Computed values

r2SCAN gives interstitial N paired with F substituting for Cu in Cu (space group Fm3̄m) (pair at 2.62 Å in a cell of 108 lattice sites, no bridging host atoms, 5 Cu in the first shell of N) an excess relaxation volume of the pair over the two separated defects combined of 0.1 Å3, a max. displacement of a matrix atom of 0.17 Å, a F Bader charge of -0.75 e, a nearest F–Cu separation of 2.15 Å, an off-center displacement of F of 0.77 Å and a N Bader charge of -1.10 e.